Q: What does HISS give for a V_As defect in the vicinity of the interface between Al2O3 and the Ga-terminated (001) surface of GaAs (interface 1 (Al2O3 on the upper cation-terminated (001) face of GaAs), 7.6 Å into GaAs, bonded to 4 Ga) (remark: one site in one model; a metastable level in HSE06; the same calculation in HSE06 missed its lab check)?
A: The defect transition level (+3/+2) above EV of GaAs is 0.21 eV, the defect transition level (+1/0) above EV of GaAs is 0.99 eV and the defect transition level (0/-1) above EV of GaAs is 0.93 eV.

Q: What does HSE06 on r²SCAN+rVV10 geometries give for Nd-doped monoclinic HfO2 (P21/c) with Nd on 6.25% of cation sites and charge-compensating vacancies on 1.56% of O sites (in-plane cell vectors of the polar phase's (001) plane scaled by 0% biaxial strain, own orientation of lowest energy, one special quasi-random Hf30Nd2O63 cell) (remark: not checked against measurements; 4f levels left out)?
A: The computed band gap (counting any defect levels) is 5.11 eV.

Q: What does HSE06 ΔSCF on r²SCAN geometries give for an O atom (neighbours Zn at 1.90 Å (which has 4 O), In at 2.05 Å (5 O), In at 2.21 Å (4 O), In at 2.38 Å (6 O); 2.36 Å from the defect) at an O vacancy (charge 0; the missing O was bonded to 3 In; nearest metals In at 1.8 Å, In at 1.9 Å, In at 2.4 Å, Zn at 3.0 Å and In at 3.8 Å) in amorphous ternary oxide containing indium and zinc in a mole ratio of 5 to 1 (remark: not checked against measurements; a learned potential made the glass)?
A: The oxygen 1s core-level binding energy minus its mean value in the film without defects is 0.44 eV.

Q: What does rev-vdW-DF2 give for SiH3 on Co/Si-terminated CoSi(100) with 0.6 iPr-dad nm⁻² preadsorbed (1.56 nm² cell, iPr-dad: 1,4-diisopropyl-1,4-diazabutadiene) (remark: this method missed its lab check on clean surfaces; the clean surface's cell may differ in width)?
A: The adsorption energy relative to that on the clean surface (positive = destabilized) is -0.18 eV.